With PBEsol, we obtain for trigonal Ba₃CaFeRuO₉ [P3m1, No. 156] (remark: doubtful: two programs disagree under PBEsol) a mixing energy relative to Ba₃CaRu₂O₉ and Ba₃CaFe₂O₉ in the P3̄m1 structure of -12.20 meV/atom.